DFT results

| compound | system | functional | remark | lowest segregation energy, referenced to a substitutional site in bulk NiAl (negative values favour segregation) [eV] |
|---|---|---|---|---|
| substitutional Ru at the Al site of the Σ5 (310)[001] symmetric tilt grain boundary in CsCl-type NiAl | Γ = 1/0.78 atoms/nm² | PBEsol | not checked against measurements | -0.59 |